compound; symmetry; functional; elastic constant C13 [GPa]; elastic constant C33 [GPa]; elastic constant C44 [GPa]; Poisson's ratio (Hill average); longitudinal speed of sound in a polycrystal [km/s]; transverse speed of sound in a polycrystal [km/s]
Ca4P2BrI; #166; r2SCAN; 19.35; 58.38; 20.11; 0.236; 4.699; 2.763
Li6AsSb; P-6m2; LDA; 2.34; 91.28; 19.72; 0.177; 5.020; 3.144